DFT results

With DFT (PBE), we obtain for lutetium tantalate (P2/c) a shortest distance between two atoms of 1.902 Å.

Calculations on ordered Ga0.5Al0.5Sb (P-4m2) with DFT (PBEsol) yield a calculated band gap of 0.40 eV.

With revPBE, we obtain for the (11-20) surface of InAg3 (P-6m2) (d_slab = 6.1 Å) a work function of 3.76 eV.

With HSE06@PBE, we obtain for a sheet of In5GaTe2Se4 an ionization energy of 6.08 eV.

Calculations on a thin (10-10)-oriented layer of zirconium mononitride (roughly 8 Å in thickness, outermost N sites occupied by C) with DFT-LDA yield a density of states within about 0.2 eV of the Fermi level of 0.344 states/eV per atom.

Calculations on the V_In⁰ defect (site 1 of 6) in In6PAs5 (P3m1) (36-atom cell, μ_i = μ_i(pure element)) with MACE-MPA-0 (machine-learned potential) yield a formation energy of 2.91 eV.

Calculations on the (100) surface of Al2Ga (C2/m) (d_slab = 21.1 Å) with rSCAN (remark: doubtful) yield a density of states within about 0.2 eV of the Fermi level of 0.365 states/eV per atom.

Calculations on WNbTaC3 (I4mm) with PET-MAD-S 1.6 (machine-learned potential) yield a lowest optical phonon at the zone centre (negative if imaginary) of 47.20 cm⁻¹.

With DFT-LDA, we obtain for a thin (110)-oriented layer of indium(III) arsenide (roughly 9 Å in thickness, outermost As sites occupied by P) an ionization energy of 5.28 eV.

Calculations on the V_N⁰ defect (site 1 of 8) in ordered Ge0.5Si2.5N4 (Pm) (supercell size: 28 atoms) with PBE+D3(BJ) yield a calculated widest gap near the Fermi level of 1.417 eV and a calculated gap between filled and empty levels of 0.155 eV.

Calculations on a neutral Al vacancy (site 1 of 4) in In2Al2AsSb3 (Pm) (32-atom cell, from the pure elements) with MACE-MPA-0+D3(BJ) (machine-learned potential) yield a formation energy of 1.39 eV.

Calculations on ordered Hf0.25Zr0.75S2 (P1) with DFT (PBE) yield a hole mass (harmonic mean over directions) of 0.376 m_e.